{"formula": "ZrSnS2Se2", "sg": "Pm", "case": "sheet, 3 layers", "xc": "PBE+D3(BJ)", "mean distance to the nearest neighbour [Å]": 2.587, "height between the outermost atoms [Å]": 15.14, "mean spacing of the layers [Å]": 5.953}